Computed values

Compound  Symmetry  Theory  Result
SmRhSn  No. 189  r²SCAN  Drude plasma energy 3.3 eV; rms Fermi velocity 0.31 ×10⁶ m/s; N(EF) for both spins 0.93 per eV per atom; total e–ph coupling constant 0.85; transport electron-phonon coupling constant 0.88; phonon energy at which the cumulative transport electron-phonon coupling reaches half its total 12 meV
MnFe2  C2/m  GGA-PBEsol  ħω_p for each spin channel 1.7 eV; per-spin electronic density of states D(EF) 0.44 per eV per atom; electron-phonon coupling strength for carriers of either spin 0.43; transport electron-phonon coupling constant for each spin channel 0.44
Pd3Bi2S2  No. 199  r²SCAN  Drude plasma energy 3.4 eV; rms Fermi velocity 0.65 ×10⁶ m/s; N(EF) for both spins 0.22 per eV per atom; total e–ph coupling constant 0.38; transport electron-phonon coupling constant 0.38; phonon energy at which the cumulative transport electron-phonon coupling reaches half its total 6.8 meV
SrGa2  No. 191  r²SCAN  Drude plasma energy 3.9 eV; rms Fermi velocity 0.62 ×10⁶ m/s; ħω_ln 13 meV; λ-weighted rms phonon frequency √⟨ω²⟩ 16 meV; λ⟨ω²⟩ 91 meV²; energy below which phonons contribute 50% of the EPC constant λ 12 meV
LaCo2B2  No. 139  r²SCAN  Drude plasma energy 3.8 eV; rms Fermi velocity 0.43 ×10⁶ m/s; ħω_ln 24 meV; λ-weighted rms phonon frequency √⟨ω²⟩ 38 meV; λ⟨ω²⟩ 490 meV²; energy below which phonons contribute 50% of the EPC constant λ 20 meV
fluorite-type PtGa2  -  PBEsol with spin–orbit coupling  Drude plasma energy 7.9 eV; rms Fermi velocity 1.04 ×10⁶ m/s; N(EF) for both spins 0.38 per eV per atom; total e–ph coupling constant 0.65; transport electron-phonon coupling constant 0.64; phonon energy at which the cumulative transport electron-phonon coupling reaches half its total 7.5 meV
YNi3Ga2  No. 191  r²SCAN  plasma frequency along the a axis 2.1 eV; plasma energy along the c axis 6.3 eV
Zr5Ir3  P63/mcm  r²SCAN  Drude plasma energy 2.7 eV; rms Fermi velocity 0.26 ×10⁶ m/s; ħω_ln 12 meV; λ-weighted rms phonon frequency √⟨ω²⟩ 14 meV; λ⟨ω²⟩ 150 meV²; energy below which phonons contribute 50% of the EPC constant λ 13 meV
L10 CoPt  -  GGA-PBEsol  ωp for majority-spin electrons 5.4 eV; N(EF) for majority spin 0.20 per eV per atom; λep for majority-spin carriers 0.13; transport EPC parameter in the majority spin channel 0.12; minority-spin plasma energy 4.6 eV; minority-spin DOS at EF 0.73 per eV per atom
Sc3PtAl3Ge2  No. 189  r²SCAN  plasma frequency along the a axis 3.4 eV; plasma energy along the c axis 2.7 eV
Pr3Zn11  No. 71  r²SCAN  Drude plasma energy 3.3 eV; rms Fermi velocity 0.44 ×10⁶ m/s; N(EF) for both spins 0.41 per eV per atom; total e–ph coupling constant 0.58; transport electron-phonon coupling constant 0.61; phonon energy at which the cumulative transport electron-phonon coupling reaches half its total 10 meV
LaOsSi3  I4mm  r²SCAN  Drude plasma energy 4.1 eV; rms Fermi velocity 0.54 ×10⁶ m/s; ħω_ln 20 meV; λ-weighted rms phonon frequency √⟨ω²⟩ 25 meV; λ⟨ω²⟩ 330 meV²; energy below which phonons contribute 50% of the EPC constant λ 19 meV
CaAu2Si2  No. 139  PBEsol with spin–orbit coupling  Drude plasma energy 5.5 eV; rms Fermi velocity 0.88 ×10⁶ m/s; N(EF) for both spins 0.27 per eV per atom; total e–ph coupling constant 0.38; transport electron-phonon coupling constant 0.39; phonon energy at which the cumulative transport electron-phonon coupling reaches half its total 8.3 meV
CaRhIn  No. 62  r²SCAN  Drude plasma energy 4.4 eV; rms Fermi velocity 0.55 ×10⁶ m/s; N(EF) for both spins 0.52 per eV per atom; total e–ph coupling constant 0.32; transport electron-phonon coupling constant 0.32; phonon energy at which the cumulative transport electron-phonon coupling reaches half its total 10 meV
MgZrRh4Zn2  No. 123  r²SCAN  Drude plasma energy 4.8 eV; rms Fermi velocity 0.61 ×10⁶ m/s; ħω_ln 16 meV; λ-weighted rms phonon frequency √⟨ω²⟩ 18 meV; λ⟨ω²⟩ 59 meV²; energy below which phonons contribute 50% of the EPC constant λ 16 meV
CaAg  Cmcm  r²SCAN  Drude plasma energy 5.1 eV; rms Fermi velocity 0.62 ×10⁶ m/s; N(EF) for both spins 0.68 per eV per atom; total e–ph coupling constant 0.27; transport electron-phonon coupling constant 0.25; phonon energy at which the cumulative transport electron-phonon coupling reaches half its total 9.1 meV
RuRh2Ga3  P4/mmm  r²SCAN  Drude plasma energy 4.8 eV; rms Fermi velocity 0.68 ×10⁶ m/s; ħω_ln 15 meV; λ-weighted rms phonon frequency √⟨ω²⟩ 17 meV; λ⟨ω²⟩ 79 meV²; energy below which phonons contribute 50% of the EPC constant λ 14 meV
Mo2MnB2  No. 127  GGA-PBEsol  ħω_p for each spin channel 2.2 eV; per-spin electronic density of states D(EF) 0.23 per eV per atom; electron-phonon coupling strength for carriers of either spin 0.37; transport electron-phonon coupling constant for each spin channel 0.36
Nb3B2  No. 127  r²SCAN  Drude plasma energy 4.7 eV; rms Fermi velocity 0.63 ×10⁶ m/s; N(EF) for both spins 0.27 per eV per atom; total e–ph coupling constant 0.21; transport electron-phonon coupling constant 0.20; phonon energy at which the cumulative transport electron-phonon coupling reaches half its total 29 meV
CaPdIn2  Cmcm  r²SCAN  Drude plasma energy 4.9 eV; rms Fermi velocity 0.72 ×10⁶ m/s; N(EF) for both spins 0.40 per eV per atom; total e–ph coupling constant 0.33; transport electron-phonon coupling constant 0.32; phonon energy at which the cumulative transport electron-phonon coupling reaches half its total 11 meV
La6As2P3Se  C2/m  r²SCAN  Drude plasma energy 2.8 eV; rms Fermi velocity 0.64 ×10⁶ m/s; N(EF) for both spins 0.21 per eV per atom; total e–ph coupling constant 0.17; transport electron-phonon coupling constant 0.20; phonon energy at which the cumulative transport electron-phonon coupling reaches half its total 18 meV
TaPt3  No. 59  PBEsol with spin–orbit coupling  Drude plasma energy 3.1 eV; rms Fermi velocity 0.33 ×10⁶ m/s; N(EF) for both spins 0.52 per eV per atom; total e–ph coupling constant 0.37; transport electron-phonon coupling constant 0.36; phonon energy at which the cumulative transport electron-phonon coupling reaches half its total 14 meV
Ag3SnTe4  No. 121  PBEsol with spin–orbit coupling  Drude plasma energy 2.5 eV; rms Fermi velocity 0.38 ×10⁶ m/s; ħω_ln 5.7 meV; λ-weighted rms phonon frequency √⟨ω²⟩ 9.9 meV; λ⟨ω²⟩ 35 meV²; energy below which phonons contribute 50% of the EPC constant λ 4.5 meV
Nd3Pt2  No. 148  r²SCAN  Drude plasma energy 2.1 eV; rms Fermi velocity 0.22 ×10⁶ m/s; N(EF) for both spins 0.93 per eV per atom; total e–ph coupling constant 0.80; transport electron-phonon coupling constant 0.79; phonon energy at which the cumulative transport electron-phonon coupling reaches half its total 7.3 meV